First-principles data

Calculations on the (100) face of TiMo6 [Fmmm] (6.3 Å film) with r2SCAN+SOC (remark: doubtful: it includes the strain energy of another functional's geometry) yield a surface formation energy of 3.3 J m-2.
With DFT-PBEsol, we obtain for the (10-10) face of Sc4Ag2InAl [R-3m] (7.0 Å film) a surface formation energy of 1.5 J m-2.